formula	case	method	remark	result
HfO₂(-111) (monoclinic, hydroxylated, 2.3 terminal OH nm⁻² + 2.3 bridging OH nm⁻²)	Cl atom (bonded to P) of intact adsorbed PCl3, coverage = 0.76/nm2	r2SCAN ΔSCF on r2SCAN+rVV10 geometries	not checked against measurements; at best metastable, as a reacted form is lower	Cl 2p3/2 XPS chemical shift referenced to the Cl atom bonded to P in the free PCl₃ molecule -1.14 eV; initial-state contribution to the Cl 2p3/2 core-level shift relative to Cl bonded to P in gas-phase PCl₃ 0.10 eV; final-state term of ΔBE(Cl 2p3/2) vs. gas-phase PCl₃ (reference Cl bonded to P) -1.24 eV
bare α-Al2O3(0001)	Cl atom (bonded to Nb; Cl-Nb 2.44 Å) of intact adsorbed NbCl5, coverage 0.73 per nm²	r2SCAN ΔSCF on r2SCAN+rVV10 geometries	not checked against measurements; at best metastable, as a reacted form is lower; less sure, as electrons probably drifted into a level that the hole pulls down	Cl 2p3/2 core-electron binding-energy shift relative to molecular NbCl₅ in the gas phase, Cl bound to Nb, mean over 5 atoms -3.02 eV; final-state effect on the Cl 2p3/2 BE shift, referenced to Cl bonded to Nb in the gas-phase NbCl₅ molecule (average of 5 such atoms) -1.05 eV